Computed values

At the harmonic transition-state theory on optB88-vdW//rev-vdW-DF2 level, the reaction Ni(tmeda)Cl2* → Ni(CH3N(CH2)CH2CH2N(CH3)CH3)Cl2* + H* on Al/Ni-terminated NiAl(110) (tmeda: tetramethylethylenediamine) (remark: the same calculation in rev-vdW-DF2 missed its lab check on barriers; the barrier may be too low, as DFT didn't follow the whole path) shows a log10(k_rev/s⁻¹) at 300 °C, per site at unit coverages of -2.1.
According to PBEsol, the band of the Si-O stretch of OH bonded to La and Si (mixed with the Si-O stretch of OH bonded to Si; one mode per cell) at the reacting site before the step La-O-H* + HfCl4 → La-O-HfCl3* + HCl (earlier: LaCp3 binds at O-H and loses Cp as CpH, then H2O replaces the grafted group's Cp with OH, releasing CpH (twice)) on α-cristobalite SiO2(101) surface with 4.9 single silanol groups per nm² (1.6 nm² cell) (remark: other bonds also changed, which the equation doesn't show) has a d_avg of the bonds involved in the stretching mode of 1.653 Å.